Simulation summary

1. Ba1 O5 Ti1 Zr1 (C2/c): N12-SX calculated band gap 5.28 eV
2. Cr2 Ge2 Sc1 (I4/mmm), -1% equibiaxial strain in (001): DFT-PBEsol mean atomic volume 15.4 Å³/atom
3. Bi1 Cu1 (Pmma), +2% biaxial strain in (001), no Poisson relaxation: DFT (LDA) (remark: doubtful) density of states within about 0.2 eV of the Fermi energy 0.355 states/eV per atom
4. Al4 Cu2 Ir1 (Cmmm), under an applied pressure of 4.5 GPa: DFT-HSE06 density of states within about 0.2 eV of the Fermi energy 0.191 states/eV per atom
5. Fe3 La1 O4 (Pm-3n): DFT-PBEsol density of states within about 0.4 eV of the Fermi energy 0.856 states/eV per atom, DOS spin polarization near E_F -49.16 %, maximum local spin moment 2.238 μB
6. In1 O4 Ta1 (Cmcm), -2.4% biaxial strain in (001), no Poisson relaxation: M06-SX calculated band gap 5.13 eV
7. K2 Pb1 S4 Zn2 (C2/m): DFT-HSE06 calculated band gap 2.34 eV
8. TiMnTe4 (C2/m), at 8 GPa: r2SCAN+rVV10 unit-cell parameter a 13.49 Å, cell parameter along the b axis 3.700 Å, c lattice constant 6.317 Å, mass per unit volume 7.288 g/cm3, average nearest-neighbor distance ⟨d_NN⟩ 2.665 Å, shortest Ti–X distance (X in the first shell) 2.693 Å
9. H6 Li2 Pt1 (Fm-3m), under uniaxial strain of +2% in the [110] direction: GLLB-SC calculated minimum direct energy gap 6.095 eV
10. V5InC2 (Immm): DFT-r2SCAN mean atomic volume 12.0 Å³/atom
11. MgCu2GeSe4 (I-4): DFT-HSE06 calculated minimum direct energy gap 1.467 eV, median optical excitation energy 5.751 eV
12. Ge1 Pd2 Si1 Ta2 (Pmc2_1): r2SCAN+rVV10 calculated band gap 0.00 eV
13. MnNbCo4 (F-43m): DFT-r2SCAN formation energy per atom -0.16 eV atom⁻¹
14. Al2 Co3 Se6 (R3): AM05 (remark: doubtful: it includes the strain energy of another functional's geometry) formation energy per atom -0.17 eV atom⁻¹
15. Ba2La2O5 (P4/mmm), on the lattice of Ba2Y2O5: DFT-HSE06 average nearest-neighbor distance ⟨d_NN⟩ 2.368 Å, mean distance between the lanthanum site and the 5 closest atoms 2.222 Å
16. α-Al4SiC4, under uniaxial strain of +1% in the [0001] direction: SevenNet-l3i5 (machine-learned potential) E_strained − E_unstrained 1.114 meV atom⁻¹, σ_uniaxial (tensile > 0) 3.119 GPa
17. Ir3CuAl4 (I4/mmm), I4/mmm order with 42% unlike pairs: vdW-DF-C09 density of states within about 0.4 eV of the Fermi energy 0.277 states/eV per atom
18. Be1 Se2 (Pnnm): PBE0 calculated minimum direct energy gap 2.047 eV
19. Cr1 N5 Zr4 (R-3m): WC net spin moment 0.20 μ_B/atom
20. Cu2 In1 Sn1 (Cmmm): DFT-r2SCAN density of states within about 0.2 eV of the Fermi energy 0.317 states/eV per atom, mean Fermi speed 11.07 10⁵ m/s
21. Fe1 Hf2 N1 (R3m): MACE-MPA-0 (machine-learned potential) lowest zone-center optical phonon frequency (negative if imaginary) 76.78 cm^-1
22. Cu6 In1 Sn1 (P-6m2): DFT-r2SCAN formation energy per atom 0.01 eV atom⁻¹
23. CH4N2Se (P4/nmm), under an applied pressure of 1 GPa: HSE06+D3 unit-cell parameter a 5.469 Å, c lattice constant 6.222 Å, mass per unit volume 2.195 g/cm3, average nearest-neighbor distance ⟨d_NN⟩ 1.158 Å, shortest N–X distance (X in the first shell) 1.029 Å, distance from nitrogen to the furthest atom in its first coordination sphere 1.182 Å
24. Cr1 Ru1 Ti2 (Fm-3m): rSCAN calculated band gap 0.00 eV
25. Hf1 In2 Zn12 Zr1 (I4/mmm): MACE-MPA-0 (machine-learned potential) mean atomic volume 17.2 Å³/atom
26. As2 La8 S1 Se1 Te4 (C2/m): PET-OMat-S (machine-learned potential) (remark: without LO-TO splitting) ω_max(Γ) 225 cm^-1
27. TaPt3Se8 (C2/m), -0.8% uniaxial strain along [001]: r2SCAN+D3(BJ) density of states within about 0.4 eV of the Fermi energy 0.258 states/eV per atom, E_strained − E_unstrained 0.438 meV atom⁻¹, σ_uniaxial (tensile > 0) -0.829 GPa
28. Ag1 Ba1 Sc1 Se3 (P2_1/m), -1.6% equibiaxial strain in (001): DFT-r2SCAN calculated minimum direct energy gap 0.998 eV
29. Pb3MgS4 (P4/mmm): PET-MAD-S 1.6 (machine-learned potential) (remark: without LO-TO splitting) ω_max(Γ) 296 cm^-1
30. C2 Ge3 (I-4m2): r2SCAN+rVV10 mean atomic volume 15.1 Å³/atom
31. C1 Cd1 N2 (P2_1/c), lattice fixed to that of HgCN2: DFT-HSE06 calculated band gap 3.67 eV
32. Mn1 Ta1 Ti2 (I4/mmm): PET-OMat-S (machine-learned potential) single-crystal elastic constant C44 55.90 GPa, Poisson's ratio (Voigt–Reuss–Hill average) 0.331, v_L (polycrystal) 5.141 km s⁻¹, polycrystalline shear wave velocity 2.582 km s⁻¹, Debye temperature from elastic wave velocities 345.3 K